DFT results

HSE06 on r²SCAN geometries predicts that an O atom (bonded to 2 In and 2 Zn; 3.58 Å from the defect) at interstitial H (charge +1; as a hydroxyl; nearest metals Ga at 2.3 Å, In at 2.7 Å, In at 2.8 Å, Ga at 2.8 Å and In at 3.0 Å) in amorphous InGaZnO₄ (remark: such values missed their lab check; a learned potential made the glass) has a C_Q(¹⁷O) of 1.99 MHz. HSE06 ΔSCF on r²SCAN+rVV10 geometries gives an N atom (in C6H18N3Sn; bonded to 2 C and Sn) of the adsorbed product of the step O-H* + Sn(NMe2)4 → O-Sn(NMe2)3* + HNMe2 on (101) surface of α-cristobalite SiO₂ with a single-silanol density of 4.9 nm⁻² (coverage 0.61 per nm²) (remark: not checked against measurements; the product may have lower forms) a N 1s BE shift vs. N bonded to 2 C and Sn in Sn(NMe2)4(g) of 0.84 eV.